Calculated properties

Formula  Method  Remark  0 K thermochemical threshold energy [eV]
gas-phase dissociative ionization e⁻ + BMe2(NEtMe) → BMe(NEtMe)⁺ + CH3 + 2 e⁻  CCSD(T)//ωB97X-D3(BJ)  not checked against measurements  9.89
dissociation of an isolated CoOI₂ molecule into CoI₂ and O⁻ upon capture of a free electron  ωB97M-V//ωB97X-D3(BJ)  not checked against measurements; unsure, as CCSD(T) disagrees; a ground state's spin is unsure  0.15